Simulation summary

* Zr₂MoGe₆ [No. 21], neutral Mo antisite on the Zr site (MoZr), pure-element reservoirs, 36-atom supercell: DFT-PBEsol formation energy 1.5 eV
* nevskite (bismuth monoselenide), Bi-site Ta (TaBi) (site 1 of 3), 1 of 18 replaced: SCAN+rVV10 (remark: doubtful: it includes the strain energy of another functional's geometry) substitution energy 0.4 eV
* NiAu₂Zn₂, thin (001)-oriented layer, ca. 11 Å thick, in the ordered crystal's own setting, outermost Zn sites occupied by Cu: MS-B86bl density of states within about 0.2 eV of the Fermi level 0.413 states/eV per atom
* Hf2ZrRh [P4/mmm], neutral Zr interstitial, 32-atom cell: BEEF-vdW density of states within about 0.4 eV of the Fermi level 0.964 states/eV per atom
* MnO2 [I4/m], (110) surface, 13.7 Å film: DFT-PBEsol (remark: not the ground state) magnetic moment 1.0 μB/atom
* (100) SrPdMnGe₂ surface [No. 119], 6.4 Å slab: DFT-PBEsol computed band gap 0.0 eV
* TaWReS6, Cl substituting for S (next to 1 Re and 2 W) in a sheet, 1 in 30: DFT-HSE06 computed widest gap near the Fermi level 1.355 eV, computed gap between filled and empty levels 1.355 eV, net spin moment of the cell 1 μB, largest spin moment on one atom 0.639 μB
* (110) Mg₂TaN₃ surface [No. 15], 9.9 Å slab: DFT-r2SCAN electron affinity 2.1 eV
* SiSn [No. 58]: DFT-HSE06 computed smallest direct gap 1.165 eV
* CaRhCoP₂ [No. 119]: DFT-r2SCAN (remark: doubtful: it includes the strain energy of another functional's geometry) formation energy -0.9 eV/atom
* WRuCu₂Al₆ [No. 38], neutral Ru antisite on the Al site (RuAl) (site 1 of 6), pure-element reservoirs, 30-atom supercell: DFT-PBEsol formation energy 0.4 eV
* GeSi₃ [No. 156], neutral Si vacancy defect (VSi) (site 4 of 6), 32-atom simulation cell, Ge-rich chemical potentials: DFT-HSE06 (remark: doubtful: it includes the strain energy of another functional's geometry) formation energy 3.9 eV
* Rh3Al [P4/mbm], Cd substituting for Al, 1 in 8: DFT-r2SCAN substitution energy 2.8 eV
* Ti₂Ir₂Sn [No. 127], neutral Ir vacancy defect (VIr), 30 atoms per supercell: DFT-PBEsol density of states within about 0.4 eV of the Fermi level 0.565 states/eV per atom
* HfTiN [P3m1], neutral Ti-on-Hf antisite, 27-atom cell, from the pure elements: DFT-HSE06 (remark: doubtful: it includes the strain energy of another functional's geometry) formation energy -0.2 eV
* (10-11) Y₃Se₂ surface [No. 167], 14.2 Å slab: HSEsol density of states within about 0.2 eV of the Fermi level 0.551 states/eV per atom